Formula	Case	Functional	Remark	Decadic logarithm of the reactive sticking coefficient at 300 °C in the absence of blocking by the layer
CH3OH(ads) → CH2OH(ads) + H(ads) on Ir(111) at a CO precoverage of 3.9 nm⁻²	supercell area of 1.03 nm²	harmonic transition-state theory on r2SCAN+rVV10//rev-vdW-DF2	the same calculation in rev-vdW-DF2 missed its lab check on clean surfaces' barriers; any barrier to entering the layer is left out	-3.7
the reaction (CH3)2NNH2* → N(CH3)2* + NH2* on Ru(0001) precovered with 9.8 NH per nm²	1.02 nm² cell	harmonic transition-state theory on RPBE//rev-vdW-DF2	the layer rearranges into a higher form than its reference, and a lower one may exist; any barrier to entering the layer is left out; may be too fast, as any rise to the separated fragments isn't counted	-21.1
reaction HI* → H* + I* on Rh(111) precovered with 2.5 Me-amd per nm²	1.57 nm² cell, Me-amd: N,N'-dimethylacetamidinate	harmonic transition-state theory on rev-vdW-DF2	this method missed its lab check on clean surfaces' barriers; any barrier to entering the layer is left out; the saddle is mainly another motion than the bond's breaking	0.0
the reaction CH3OH* → CH3* + OH* on Mo(321) precovered with 1.2 PhEt per nm²	1.67 nm² cell, PhEt: ethylbenzene	harmonic transition-state theory on rev-vdW-DF2	this method missed its lab check on clean surfaces' barriers; any barrier to entering the layer is left out	-1.7